{"formula": "InAuAl₂P₄", "sg": "Pmm2", "case": "-2.4% uniaxial strain along [010], other dimensions held", "xc": "GFN1-xTB (tight binding)", "total energy per atom referenced to zero strain [meV atom⁻¹]": 4.063, "axial stress under uniaxial loading (tensile positive) [GPa]": -2.503}